First-principles data

Q: What does rev-vdW-DF2 give for an ordered monolayer of the alkyne C8H6 (R-C≡CH → RCC* + ½ H2, R = phenyl) on bare Ta(110) (5.21 molecules per nm², 2 per cell) (remark: this kind of calculation missed its lab check; such tilts were far too large)?
A: The mean chain tilt from the substrate normal is 9.5 °.

Task: estimate the LAK ΔSCF on r2SCAN geometries result for a Ga atom (neighbours O at 1.84, 1.86 and 1.89 Å; H at 1.59 Å; nearest metal Ga at 3.06 Å; 1.59 Å from the defect) at an O vacancy holding one H (charge -1; as H on metal; the missing O was bonded to 1 In and 3 Ga; nearest metals Ga at 1.8 Å, Ga at 2.0 Å, In at 2.5 Å, Ga at 2.5 Å and Ga at 3.1 Å) in amorphous multicomponent oxide with In, Ga and Zn cations in a mole ratio of 1:4:1 (remark: not checked against measurements; a learned potential made the glass; metals trap two of the electrons, and in HSE06 such forms are almost never as stable as charge +1; without the cell's charged background, about 0.2 eV higher per unit of positive charge).
Answer: ΔE_B(Ga 2p) with respect to the pristine-film Ga average -0.09 eV